CuAg (P-6m2) was studied in GGA-PBEsol, where its elastic Debye temperature equals 283.9 K.